First-principles data

| Crystal | Symmetry | System | measured | Method | Remark | Result |
|---|---|---|---|---|---|---|
| TbPt4Au | F-43m | - | - | DFT-PBEsol | - | density of states within about 0.2 eV of the Fermi level 2.569 states/eV per atom; spin polarisation near the Fermi level -80.51 %; largest spin moment on one atom 5.867 μB |
| Fe3Pt | P2/m | - | Fe3Pt (Cu3Au type, Pm-3m): ordered moment 2.7 μB (for Fe, 4.2 K, atomically ordered) | DFT-HSE06 | - | density of states within about 0.2 eV of the Fermi level 0.322 states/eV per atom; spin polarisation near the Fermi level -30.73 %; largest spin moment on one atom 3.122 μB |
| RhCu2Al4 | C2/m | - | - | r2SCAN+rVV10 | - | density of states within about 0.2 eV of the Fermi level 0.322 states/eV per atom |
| Nb3In | Pm-3n | +1% biaxial strain in the (001) plane | - | DFT (LDA) | - | density of states within about 0.2 eV of the Fermi level 1.624 states/eV per atom |
| CaSn2Bi2 | R-3m | -3% equibiaxial strain in (10-10) | - | DFT (LDA) | - | density of states within about 0.2 eV of the Fermi level 0.091 states/eV per atom; energy relative to the unstrained cell 12.96 meV/atom; mean in-plane stress, positive in tension -2.344 GPa |
| Ta3Pd | Cmmm | 8 GPa | - | HSE12s | - | density of states within about 0.2 eV of the Fermi level 0.764 states/eV per atom; mean Fermi velocity 4.788 10⁵ m/s; shear modulus (Hill average) 56.59 GPa; Young's modulus (Hill average) 157.5 GPa; Poisson's ratio (Hill average) 0.391; longitudinal speed of sound in a polycrystal 4.406 km/s |
| TaCu3 | Fm-3m | - | - | DFT-PBEsol | - | density of states within about 0.2 eV of the Fermi level 0.369 states/eV per atom; mean Fermi velocity 4.548 10⁵ m/s |
| scandium phosphide | P-6m2 | uniaxial strain ∥ [11-20]: +3% | - | DFT-r2SCAN | - | density of states within about 0.2 eV of the Fermi level 0.122 states/eV per atom; energy relative to the unstrained cell 7.164 meV/atom; uniaxial stress, positive in tension 3.925 GPa |
| ScHfAu4Si2 | Amm2 | -0.8% equibiaxial strain in (001) | - | r2SCAN+SOC | - | density of states within about 0.2 eV of the Fermi level 0.261 states/eV per atom |
| NiCu2 | P-3m1 | - | - | DFT (LDA) | - | density of states within about 0.2 eV of the Fermi level 0.603 states/eV per atom; mean Fermi velocity 4.735 10⁵ m/s |
| HfIrGa5 | P4/mmm | - | - | DFT-PBEsol | - | density of states within about 0.2 eV of the Fermi level 0.384 states/eV per atom; shear modulus (Hill average) 48.67 GPa; Young's modulus (Hill average) 129.3 GPa; elastic constant C11 203.0 GPa; elastic constant C12 60.75 GPa; elastic constant C13 101.5 GPa |
| Zr2MnZn | P4/mmm | 2.5 GPa | - | mBEEF | - | density of states within about 0.2 eV of the Fermi level 0.714 states/eV per atom; mean Fermi velocity 3.624 10⁵ m/s |
| Mn2Fe3Pt2Ni3 | P4/mmm | - | - | DFT-PBEsol | doubtful | density of states within about 0.2 eV of the Fermi level 0.832 states/eV per atom; spin polarisation near the Fermi level -5.10 %; shear modulus (Hill average) 91.27 GPa; Young's modulus (Hill average) 234.7 GPa; elastic constant C11 314.0 GPa; elastic constant C12 62.52 GPa |
| Zr4N2SbS | P-6m2 | - | - | vdW-DF | - | density of states within about 0.2 eV of the Fermi level 0.381 states/eV per atom |
| Hf5Al2N3 | R-3m | - | - | DFT-HSE06 | - | density of states within about 0.2 eV of the Fermi level 0.265 states/eV per atom |
| Ta2Nb2VC5 | R3m | +0.75% equibiaxial strain in (0001) | - | vdW-DF-C09 | - | density of states within about 0.2 eV of the Fermi level 0.386 states/eV per atom |
| AgAuNiSb | P3m1 | - | - | HISS+SOC | - | density of states within about 0.2 eV of the Fermi level 0.309 states/eV per atom; mean Fermi velocity 7.867 10⁵ m/s |
| Y5SiS4 | I4/m | - | - | DFT-HSE06 | - | density of states within about 0.2 eV of the Fermi level 0.321 states/eV per atom |
| Pt4GeS4Se | R3m | - | - | N12 | - | density of states within about 0.2 eV of the Fermi level 0.497 states/eV per atom |
| Mn4Co5 | I4/mmm | uniaxial strain ∥ [100]: +3.6% | - | DFT-PBEsol | - | density of states within about 0.2 eV of the Fermi level 1.384 states/eV per atom; spin polarisation near the Fermi level 19.02 %; largest spin moment on one atom 2.373 μB; energy relative to the unstrained cell 5.954 meV/atom; uniaxial stress, positive in tension 4.745 GPa |
| TiNbMn4 | F-43m | - | - | optB88-vdW | - | density of states within about 0.2 eV of the Fermi level 1.421 states/eV per atom; spin polarisation near the Fermi level 10.45 %; largest spin moment on one atom 0.768 μB |
| Ta6Te3S | Amm2 | at 2 GPa | - | rev-vdW-DF2 | doubtful | density of states within about 0.2 eV of the Fermi level 0.624 states/eV per atom |
| Sr4GaSi3 | Pmm2 | - | - | PBEsol+D3(BJ) | - | density of states within about 0.2 eV of the Fermi level 0.374 states/eV per atom |
| InAu2Sb | P4/mmm | - | - | DFT (LDA) | - | density of states within about 0.2 eV of the Fermi level 0.394 states/eV per atom; mean Fermi velocity 10.68 10⁵ m/s |